DFT results

compound  system  method  remark  stable charge with the Fermi level at the VBM of 4H-SiC [e]  stable charge with the Fermi level at the CBM of 4H-SiC [e]
V_O+N near the SiO2/4H-SiC polar-face interfaces  0.9 Å into the amorphous SiO2 from interface 1, the Si face (0001) of 4H-SiC against SiO2  TASK  one site in one model; shallow levels aren't counted  0.00  -1